[r²SCAN+rVV10] amorphous-phase In2O3, reaction In-O + NH3 → In-NH2 + H-O of one molecule with one In-O bond, transition state, at a typical 2.15 Å In–O bond, attacked In bonded to 5 O, leaving O to 4 In at 99°, 102° and 107° to the bond (remark: a learned potential made the glass; other bonds change too; the attacked bond doesn't fully break): Bader charge of the attacked In = 1.91 e, Bader charge of the leaving O = -1.28 e, Bader charge of the molecule's N = -1.38 e, Bader charge of the transferred H = 0.58 e
[r²SCAN+rVV10] amorphous-phase InGaZnO4, reaction In-O + HBr → In-Br + H-O of one molecule with one In-O bond, one representative 2.2 Å In–O bond, attacked In bonded to 5 O, leaving O bonded to 2 Zn and 2 In at 103°, 104° and 105° to the bond, product state (remark: a learned potential made the glass; other bonds change too; the molecule falls apart with no barrier): Bader charge of the attacked In = 1.88 e, Bader charge of the leaving O = -1.26 e, Bader charge of the molecule's Br = -0.56 e, Bader charge of the transferred H = 0.62 e